Computed values

Formula & Space group & Case & Functional & Remark & Result \\
\hline
CsBeF3 & Pnma & - & r²SCAN+rVV10 & - & formation energy -3.42 eV/atom \\
SnMg3Cs2P4 & Cm, #8 & - & HSEsol & - & calculated band gap 0.77 eV \\
Ho2SeS2 & Immm, #71 & - & hybrid DFT (HSE06) & - & lattice thermal conductivity in its best direction at 300 K by the Boltzmann equation in HSE06 7.09 W/(m K) \\
BeYNdCaO5 & Pna21, #33 & - & DFT (r2SCAN) & - & electronic permittivity by r2SCAN 4.15 \\
In3Sc7 & Immm, #71 & - & r²SCAN+rVV10 & - & density 4.77 g/cm³; energy above competing phases 15 meV/atom; cohesive energy 4.18 eV/atom; states at Fermi level 0.57 per eV per atom \\
Co4ZrSc5 & P4/mmm, #123 & - & Meep, on r²SCAN & - & contrast of the mask's dense lines 92.8 %; mask's difference in best focus between two pitches 13.4 nm \\
NaGaTe2 & I4/mcm & - & r²SCANh & - & static dielectric constant 17.0 \\
Sc4TlS3 & P63/mmc, #194 & - & the Boltzmann equation for a metal (on r²SCAN's electron-phonon coupling, with PBEsol's spin-orbit correction) & - & mean free path of electrons at 300 K in r2SCAN, with any correction for spin-orbit coupling 3.3 nm; phonon-limited resistivity at 300 K 68.70 μΩ cm; resistivity at 300 K of a square wire 8 nm wide in r2SCAN, with any correction for spin-orbit coupling 75.7 μΩ cm; Drude lifetime of the electrons at 300 K in r2SCAN, with any correction for spin-orbit coupling 8.6 fs; ratio of the highest to the lowest resistivity by direction in r2SCAN, with any correction for spin-orbit coupling 1.96; phonon-limited resistivity at 300 K along the best direction in r2SCAN, with any correction for spin-orbit coupling 57.45 μΩ cm \\
La2Be2O5 & C2/c & - & r²SCANh & - & volume 11.4 Å³/atom \\
Ti6ON2 & Pnnm & (011) surface & DFT (r2SCAN) & - & surface energy 2.48 J/m2 \\
AlYTeO6 & P-31c, #163 & - & DFT (r2SCAN) & - & volume 11.8 Å³/atom \\
Y2CTe & R-3m, #166 & temperature: 300 & hybrid DFT (HSE06) & - & share of the heat-carrying phonons' scattering that is by four-phonon collisions at 300 K by the Boltzmann equation in HSE06 7.8 %; free path beyond which half of the heat is carried at 300 K by the Boltzmann equation in HSE06 15.6 nm; rise in the lattice thermal conductivity in HSE06 at 300 K with one isotope of each element 1.7 % \\
LuWO4 & P2/c & - & Boltzmann equation in r²SCAN+U & without scattering by spins & ratio of the best direction's lattice thermal conductivity to the worst's at 300 K by the Boltzmann equation in r2SCAN+U 1.80; lattice thermal conductivity in its worst direction at 300 K by the Boltzmann equation in r2SCAN+U 4.54 W/(m K); mean lattice thermal conductivity at 300 K by the Boltzmann equation in r2SCAN+U 6.63 W/(m K); mean lattice thermal conductivity in r2SCAN+U at 300 K in grains of 50 nm 3.8 W/(m K) \\
skutterudite Ir2Sn3Te3(10-11) surface & - & another cut of the same face & DFT (r2SCAN) & may be polar & surface energy 0.84 J/m2 \\
TlHo(110) surface & Pm-3m, #221 & - & DFT (r2SCAN) & - & work function 3.75 eV \\
V3CaO7 & Pnma, #62 & - & hybrid DFT (HSE06) & - & free path beyond which half of the heat is carried at 300 K by the Boltzmann equation in HSE06 27.9 nm; share of the heat-carrying phonons' scattering that is by four-phonon collisions at 300 K by the Boltzmann equation in HSE06 11.6 %; share of the lattice thermal conductivity in HSE06 at 300 K that is left in grains of 50 nm 63.5 % \\
Nd2C3N6 & C2/m, #12 & - & r²SCAN+rVV10 & - & volume 14.0 Å³/atom \\
PbGe3Se4 & Pm, #6 & - & r²SCAN+rVV10 & - & volume 24.8 Å³/atom \\
ZrAgKTe3 & P21/m, #11 & - & derived from AMSET without the carriers' screening of phonons (r²SCAN's bands fitted to HSE06's, with spin-orbit coupling), and from the phonons' Boltzmann equation (r²SCAN+rVV10) & - & peak figure of merit with electrons at 600 K for the lattice scaled from 300 K 0.391 \\
BiCuSr & P63/mmc, #194 & - & DFT (r2SCAN) & - & volume 27.7 Å³/atom \\
Hg2Mg5Pr & Immm, #71 & - & phonons alone in r²SCAN, at 300 K & - & mean free path of electrons at 300 K in r2SCAN 11.5 nm \\
Sn2InNa & P212121, #19 & - & r²SCAN+rVV10 & - & lattice thermal conductivity along a at 300 K by the Boltzmann equation in r2SCAN 1.08 W/(m K); lattice thermal conductivity along b at 300 K by the Boltzmann equation in r2SCAN 0.78 W/(m K); lattice thermal conductivity along c at 300 K by the Boltzmann equation in r2SCAN 0.81 W/(m K); free path beyond which half of the heat is carried at 300 K by the Boltzmann equation in r2SCAN 25.9 nm; mean lattice thermal conductivity with one isotope of each element at 300 K by the Boltzmann equation in r2SCAN 0.89 W/(m K); share of the heat-carrying phonons' scattering that is by four-phonon collisions at 300 K by the Boltzmann equation in r2SCAN 12.0 % \\
ordered CuGa0.5Al0.5Se2 & I-4, #82 & - & perturbation theory (r²SCAN) & - & electronic permittivity, as AMSET was given it 8.1 \\
V10In6C & P-31m & - & DFT (r2SCAN) & - & shear modulus 49 GPa; Young's modulus 118 GPa \\